Computed values

ωB97M-V/SMD//B3LYP-D4 with no outer waters predicts that the aqueous conversion of [WO2F(OH)2(H2O)]⁻ (distorted octahedral, singlet) to [WO3F]⁻ (tetrahedral, singlet) (equation balanced using liquid H2O) (remark: not checked against measurements) has a standard Gibbs free energy change at 25 °C of 5.0 kJ/mol.

r²SCAN+rVV10 gives wurtzite AlN doped with O (6.25% of anion sites), charge-compensated by cation vacancies (2.08% of cation sites) ((0001) epilayer, biaxial strain ε_∥ = -3%, cell contents Al47N45O3) a ρ of 3.403 g cm⁻³, an effective polar phonon frequency perpendicular to c of 724 cm-1 and an effective frequency of polar phonons polarized along c of 650 cm-1.

transition-state theory on RPBE//r²SCAN+rVV10 gives the etch step (*O)3SiF + SF4(g) → (*O)2SiF2 + *OSF3 (SF4 breaking the Si-O back bond) on a-SiO2 surface with OH coverage of 4.1 nm⁻² (at the silicon atom that originally has one 1.58 Å Si-F bond and 1.60, 1.61 and 1.63 Å Si-O bonds, losing the 1.60 Å bond, 1.45 nm² per cell) (remark: r2SCAN+rVV10 missed its lab check on barriers; one patch of a glass that a learned potential made; one site of one small amorphous model; the reference surface relaxed to a lower form; the surface is metastable, as it has a lower form) a log₁₀ of the barrier-crossing rate (s⁻¹ per free site) from the gas phase at 25 °C and 1 Torr of -21.8, a log₁₀ of the barrier-crossing rate (s⁻¹ per free site) from the gas phase at 250 °C and 1 Torr of -12.2 and a log₁₀ of the barrier-crossing rate (s⁻¹ per free site) from the gas phase at 600 °C and 1 Torr of -6.9.

transition-state theory on optB88-vdW//r²SCAN+rVV10 predicts that the reaction Si-H* + Ru(dmpd)2 → Si-Ru(dmpd)* + Hdmpd (with further changes of bonds; Ru(dmpd)2 = bis(2,4-dimethylpentadienyl)ruthenium) on H-capped silicon (100)-(2×1) surface, one H on each atom of the dimers (A = 1.18 nm², P = 10 Pa) (remark: r2SCAN+rVV10 missed its lab check on sticking probabilities; a lower path may exist; crowded by its periodic images; the saddle may be that of another motion; with estimated vibrations) has an Arrhenius activation energy referenced to the adsorbed state at 250 °C of 1.24 eV, a log10 of the rate constant from the adsorbed state in s⁻¹ at 250 °C of -2.1, a log10 of the rate constant of the reverse reaction in s⁻¹ at 250 °C of 1.7 and a log10 γ (γ = reaction probability per collision) at 250 °C of -12.8.

CCSD(T)//PBE0-D3(BJ) predicts that the gas-phase reaction [TiF4]2 → 2 TiF4 (remark: not checked against measurements) has a ΔH_diss(298 K) of 47.5 kJ/mol.

r²SCAN on r²SCAN+rVV10 geometries gives a surface Hf atom (bonded to 4 O, and to O of the adsorbate; 0.8 Å below the adsorbate-free surface's top heavy atom) beside intact adsorbed acetylacetone (enol) on bare (001) surface of monoclinic HfO2 (coverage 0.95 × 10¹⁴ cm⁻²) (remark: the surface is metastable, as it has a lower form; at best metastable, as a reacted form is lower; a bond of the surface opens) an initial-state Bader charge of Hf (no core hole) of 2.55 e and a QTAIM charge of Hf in the presence of the core hole, including the hole's charge of 2.69 e.

LC-ωPBE-D3(BJ)/SMD//B3LYP-D4 predicts that the wet-etch step in which aqueous F⁻ breaks the Si-Sn bond of the SiGeSn cluster model SiH2(OH)-SnH3 (direct mechanism with no adduct intermediate, 3 additional explicit waters, etchant concentration 1 mol/L) (remark: this method missed its lab check; a lower path may exist) has an effective activation Gibbs energy at 25 °C (maximum rise above the lowest preceding minimum, reactants included) of 58.4 kJ/mol and a per-bond log10 TST rate (rate in s⁻¹) for 1 M etchant at T = 25 °C of 2.6.

PW6B95-D3(BJ)//ωB97X-D3(BJ) predicts that the gas-phase reaction between CrO2Cl2 and atomic H yielding CrO2Cl and HCl by abstraction (remark: the same calculation in ωB97M-V missed its lab check on transition metals' reaction enthalpies) has an enthalpy change from reactants to products at 298 K of -155.2 kJ/mol.

r2SCAN meta-GGA predicts that O interstitial in amorphous InGaZnO4 (cooling rate 3 K/ps) (at a site where it rests at charge 0 as a peroxide ion, with O bonded to Zn at 1.97 Å, Ga at 2.11 Å, In at 2.29 Å, and O bonded to Zn at 2.08 Å, Zn at 2.14 Å, Fermi level at the conduction band minimum, against ½O2) (remark: a learned potential made the glass; not checked against measurements, and a related check on crystals missed; a single hole may be bound too weakly; one site in one model) has an energy required to form the defect in charge state -1 of 0.07 eV.

ωB97M-V/SMD//B3LYP-D4 gives Y–O bond cleavage in YF2(H2O)-OY(OH)2(H2O) (a cluster model of Y2O3) by HF in aqueous solution (3 added explicit waters, c(etchant) = 1 mol/L, via initial addition of the new group to the metal) (remark: this method missed its lab check; the change with temperature is unreliable; the metal has fewer neighbors than in many solids, so may react far more easily than its film; the metal may hold too few waters; ωB97M-V's barriers on metals are below measured ones; forms with a further bridge, which can be much lower, were left out) an effective activation Gibbs energy at 80 °C (maximum rise above the lowest preceding minimum, reactants included) of 47.9 kJ/mol and a per-bond log10 TST rate (rate in s⁻¹) for 1 M etchant at T = 80 °C of 5.8.

PBEsol + non-self-consistent spin-orbit coupling on rescaled r²SCAN geometries gives a free-standing (112) slab, 1.74 nm thick, of tantalum phosphide (TaP) (I41md, #109) (thickness: 16 atomic layers, surfaces: nonequivalent, top termination: Ta, temperature: 300 K, current direction: [1-10]) (remark: not checked against measurements; functionals differ widely on its moments) a G_ball/W of 3.53 G₀/nm, a conductance per unit cross-section in the ballistic limit of 0.158 ×10¹⁵ S/m², a conductance per unit cross section relative to bulk in the ballistic limit of 4.14 and a conductivity relative to bulk at the same constant relaxation time of 1.87.

transition-state theory on optB88-vdW//r²SCAN+rVV10 (no better than guessing on published processes) predicts that the initial uptake of bis(ethylcyclopentadienyl)ruthenium after the inhibitor aniline (100 Pa; a layer with a one-molecule gap in each cell wherever it stays) on bare Ru(0001) versus amorphous Ta2O5 with 4.7 OH per nm² (precursor at 10 Pa) (remark: r2SCAN+rVV10 missed its lab check on sticking probabilities; first steps on ideal surfaces, not a film's selectivity; one patch of a glass that a learned potential made; the limits are for a further step that takes 1 s or no time; the slab has a lower form; this approach missed its lab check on selectivity; uptake on Ru(0001) may be too high; uptake on Ta2O5 is rough) has a lower limit of log_10[R_uptake(Ru(0001))/R_uptake(Ta2O5)] at 150 °C of 0.0 and an upper bound for the uptake rate on Ru(0001) relative to that on Ta2O5, as log10, at 150 °C of 6.9.

rev-vdW-DF2 predicts that BH2OH(a) → BH2(a) + OH(a) on the molybdenum (321) surface has a length of the breaking B-O bond in the transition state of 2.05 angstrom, an abs(ν_imag) at the TS, rigid slab of 330 cm-1, a net Bader charge of the adsorbate at the transition state of -1.04 e and a ZPE correction to the forward barrier of -0.06 eV.

a mean-field microkinetic model on optB88-vdW//rev-vdW-DF2 (worse than guessing on published processes) gives the Al-terminated TiAl(110) surface (γ phase) exposed in turn to Ti(CH3)Cl3, AlCl3 and H2 during thermal ALD of TiAl (doses: 10 Pa for 2 s then 100 Pa for 10 s then 100 Pa for 10 s, with 5 s purges) (remark: this model missed its lab check; growth from the precursor alone may be false; the model has no sink for the precursor's carbon, so any that stays limits growth; saturation is unsure, as dense layers rebuild the surface; etching, with solid TiC favoured; that may be false, as this functional puts deposition too far uphill; the precursor alone deposits more if its residues can form a compound) a net Al loading per cycle at T = 400 °C of -1.1 atoms/nm² and a net Ti loading per cycle at T = 400 °C of -1.1 atoms/nm².

scalar-relativistic Hartree-Fock gives an isolated pair of neutral Cd and Pt atoms (lowest electronic state found, relative to the separate atoms) (remark: not checked against measurements; lacks spin-orbit coupling, which matters here) a V(r = 1.8 Å) of 10.06 eV, a V(r = 2 Å) of 3.938 eV, a V(r = 2.2 Å) of 1.180 eV and a V(r = 2.4 Å) of 0.036 eV.

r²SCAN with semicore states gives an O atom (bonded to 2 In and 2 Ga at 1.90 to 2.39 Å) in amorphous indium-gallium oxide (1:1 In:Ga) (quenched structure 2, no defects) (remark: such values missed their lab check; a learned potential made the glass) an oxygen-17 quadrupolar coupling C_Q of 3.46 MHz.